Computed values

Task: estimate the r2SCAN result for Mg<sub>6</sub>V<sub>11</sub>TcO<sub>36</sub> (Cm, #8).
Answer: mass per unit volume 3.79 g cm⁻³, formation energy with respect to competing phases 32 meV per atom and crystal binding energy relative to isolated atoms 5.74 eV atom⁻¹

Task: estimate the r2SCAN result for a neutral O vacancy in Sr3Ge2O7 (I4/mmm).
Answer: net moment change per monovacancy (ΔM<sub>vac</sub>) 0.00 μB

Task: estimate the HSE06, on the structure from r²SCAN+rVV10 result for Cs<sub>2</sub>PtTe<sub>2</sub> (C2/m, #12).
Answer: ε<sub>∞</sub> (HSE06) 5.99

Q: What does DD-RSH-CAM with spin-orbit coupling give for Na3TlF6 (P21/c)?
A: The offset of the lowest direct gap above the band gap calculated with DD-RSH-CAM is 0.00 eV.

Q: What does r2SCAN give for MnCoNiGa (P4/nmm)?
A: The cell volume per atom is 11.8 A^3/atom.

Experimentally, BaSnO3 (cubic perovskite, Pm-3m) has a smallest direct gap of 3.5 eV (approximate).
Q: What does HSE06 give for BaSnO3 (P63/mmc)?
A: The computed minimum direct band gap is 3.61 eV.

Task: estimate the HSE06 result for orthorhombic BiSbSe3 (Pnma).
Answer: computed minimum direct band gap 1.45 eV and computed electronic band gap E<sub>g</sub> with SOC included 1.00 eV

Q: What does r2SCAN give for the He interstitial (He<sub>i</sub>) in Sc<sub>2</sub>NbAlC<sub>2</sub> (P6<sub>3</sub>/mmc, #194)?
A: The E<sub>b</sub> of one added He atom is -1.14 eV, the lattice volume expansion due to a single helium interstitial is 5.3 Å3 and the change in the cell's net magnetic moment due to a single helium interstitial is 0.00 μB.

Q: What does PBEsol give for BaLa<sub>2</sub>SnOS (P4/nmm, #129)?
A: The shear modulus of elasticity is 29 GPa and the Young's modulus is 75 GPa.

Task: estimate the r2SCAN result for Zr<sub>7</sub>Sn<sub>16</sub>TcO<sub>48</sub> (P-31m, #162).
Answer: formation energy -2.30 eV atom⁻¹

Task: estimate the r2SCAN result for Ir2Sn2Sb (P63/mmc).
Answer: cell volume per atom 20.7 A^3/atom

Q: What does r2SCAN give for the Hg<sub>2</sub>CdZnS<sub>4</sub> (001) surface (Pmm2, #25) (remark: may be polar)?
A: The γ<sub>surf</sub> is 1.43 J m-2.

Task: estimate the r2SCAN result for BiCoTeO<sub>6</sub> (P-31c, #163).
Answer: computed energy gap 1.75 eV

Q: What does r²SCAN+rVV10 give for Mg<sub>4</sub>TeSe<sub>3</sub> (R3m, #160)?
A: The magnetic moment per atom is 0.00 μB per atom.

Task: estimate the r2SCAN result for Mg2HgAl2Se6 (C2).
Answer: cell volume per atom 26.3 A^3/atom

Task: estimate the B3LYP result for LaCu<sub>15</sub>Zn<sub>8</sub>BeGe<sub>7</sub>S<sub>32</sub> (P1, #1).
Answer: formation energy -0.67 eV atom⁻¹

Q: What does HSE06 give for FeAsO<sub>4</sub> (P3<sub>1</sub>21, #152)?
A: The computed minimum direct band gap is 4.48 eV and the computed electronic band gap E<sub>g</sub> with SOC included is 4.47 eV.

Task: estimate the an optimally tuned hybrid with spin-orbit coupling result for Cs<sub>3</sub>Al<sub>3</sub>Sb<sub>4</sub> (P2<sub>1</sub>/c, #14).
Answer: computed energy gap 1.76 eV

Task: estimate the r²SCAN+rVV10 result for Hg2SeS (P-4m2).
Answer: cell volume per atom 27.3 A^3/atom

Q: What does HSE06+D3 give for Mg3CdTe4 (I-42m)?
A: The formation energy is -0.84 eV atom⁻¹.

Q: What does r2SCAN give for HfW<sub>3</sub>N<sub>6</sub> (P6<sub>3</sub>/mcm, #193)?
A: The incompressibility is 241 GPa.

Task: estimate the r2SCAN result for the NiGa<sub>3</sub> (10-10) surface (P-3m1, #164) (no spin).
Answer: WF 4.27 eV

Task: estimate the derived from HSE06, and from the study of doping limits (r²SCAN+rVV10, against HSE06's band edges) result for KLa<sub>2</sub>AgTe<sub>4</sub> (P2/m, #10).
Answer: doping-limit window width 0.54 eV

Q: What does r2SCAN give for the Ni<sub>5</sub>AlP (001) surface (P4/mmm, #123) (no spin)?
A: The γ<sub>surf</sub> is 1.71 J m-2.